Simulation summary

Task: estimate the transition-state theory on ωB97M-V//r2SCAN+rVV10 result for pivalic acid adsorbed on methylated amorphous SiO2 with 2.8 Si-CH3/nm² and 1.4 OH/nm² (model of SiOCH) (A = 1.45 nm², P = 10 Pa) (remark: not checked against measurements; one patch of a glass that a learned potential made; the slab may have a lower form).
Answer: log10 of the equilibrium fractional coverage by the intact molecule at 250 °C, ignoring reactions -5.5

Q: What does transition-state theory on HSE06-D3(BJ)//r2SCAN+rVV10 give for bis(ethylcyclopentadienyl)ruthenium adsorbed on a full inhibitor layer of 2,2,6,6-tetramethyl-3,5-heptanedione (enol) (bound by Hthd + NH2* → C11H19O2* + NH3; 1.7 per nm²) on amorphous Si3N4 film surface with NH2 and NH site densities of 4.3 and 4.3 nm⁻², respectively (A = 1.16 nm², P = 10 Pa) (remark: not checked against measurements; one patch of a glass that a learned potential made; the slab has a lower form; with estimated vibrations)?
A: The log10 of the equilibrium fractional coverage by the intact molecule at 250 °C, ignoring reactions is -7.5.